Simulation summary

At the PBE level, tetragonal LuYAu2Bi4 (P4mm) shows a lowest ω_opt(Γ) (< 0 if imaginary) of 29.95 cm⁻¹.